PET-OMat-S (machine-learned potential) run on HfTa2MoO6 [R3] finished: volume = 12 Å³/atom
PET-OMat-S (machine-learned potential) run on Ta8Al [I4/mmm] finished: volume = 18 Å³/atom
r²SCAN run on Al3SnCu2 [Fmm2] finished: volume = 16 Å³/atom
PET-OMAD-S (machine-learned potential) run on InSbS4 [C2/m] finished: volume = 23 Å³/atom
CAM-B3LYP run on MgCdZn3SSe4 [Cm] finished: volume = 24 Å³/atom
r²SCAN run on LaMo2Si2C [P4/mmm], +1.6% uniaxial strain along [110] finished: volume = 17 Å³/atom
r²SCAN run on Ba2ZnAsP [Ima2] finished: volume = 30 Å³/atom
SevenNet-0 (machine-learned potential) run on ordered Hg0.5Zn0.5Te [Cm] finished: volume = 33 Å³/atom
PBEsol run on TaNb4N5 [P-6m2] finished: volume = 11 Å³/atom
r²SCAN run on BaCa2Zn2 [Cmmm] finished: volume = 34 Å³/atom
r²SCAN+rVV10 run on BaIrNiAg [R3m] finished: volume = 22 Å³/atom
HISS run on cadmium orthosilicate (Cd2SiO4) [Pbam] finished: volume = 11 Å³/atom
PET-MAD-S 1.6+D3(BJ) (machine-learned potential) run on ordered In0.875Al0.125As [R3m] finished: volume = 27 Å³/atom
PBEsol run on KTlCu4Nb2S8 [Pm], -1% biaxial strain in the (100) plane finished: volume = 22 Å³/atom
r²SCAN+D3(BJ) run on K2Pd3Se4 [Fmmm] finished: volume = 25 Å³/atom
AM05 run on TiCuAl [Immm] finished: volume = 14 Å³/atom